DFT results

## AuPd4Pt3 (C2/m, No. 12), neutral point defect Vac(Pt) (next to 8 Pd and 4 Pt), 32-atom supercell
r2SCAN meta-GGA results
mean outward relaxation of the nearest neighbours around the defect: -0.050 Å
max. displacement of host atoms: 0.078 Å

## CoIr3 (R-3m, No. 166)
HSE06 hybrid DFT results
average DOS within approximately ±0.2 eV of the Fermi level: 0.578 states/eV per atom
degree of spin polarisation around E_F: -1.68 %
largest local spin magnetic moment μ_spin: 2.155 μ_B

## SnZn3S4 (P-43m)
DFT-LDA results
remark: doubtful: the gap is so narrow that the bands may be inverted
effective mass of electrons: 0.39 mₑ

## HfTi2GeO8 (Pm), neutral O vacancy (site 7 of 8), 24-atom cell, from the pure elements
r2SCAN meta-GGA results
E_form: 6.3 eV

## CuTa (001) (P4/nmm, No. 129), 15.1 Å thin film
r2SCAN meta-GGA results
surface energy: 3.3 J m⁻²

## Cu4NiPtCo2 (P3m1, No. 156)
HISS results
net spin moment: 0.6 μB/atom

## LiScTe2 (Pnnm)
DFT (PBEsol) results
effective mass of electrons: 0.31 mₑ

## Al3IrSc4 (Pmmm, No. 47), neutral point defect Vac(Sc) (next to 6 Al, 2 Ir and 6 Sc), 32-atom cell, chemical potentials of the pure elements
DFT (PBEsol) results
E_form: 1.9 eV

## Ti5Te4 (110) (I4/m, No. 87), 7.1 Å thin film
r2SCAN+SOC results
average DOS within approximately ±0.2 eV of the Fermi level: 0.723 states/eV per atom

## SnKFBr2 (P2_1/m, No. 11), neutral point defect F(i), 30-atom supercell
optB88-vdW results
net μ_spin per cell: 1 μ_B
largest local spin magnetic moment μ_spin: 0.264 μ_B

## InBaP (100) (Pnma, No. 62), 11.4 Å thin film
optB88-vdW results
work function φ: 3.2 eV

## Pt6FeCr (P4/mmm, No. 123)
MS-B86bl results
average DOS within approximately ±0.4 eV of the Fermi level: 0.967 states/eV per atom
degree of spin polarisation around E_F: 24.11 %
largest local spin magnetic moment μ_spin: 3.466 μ_B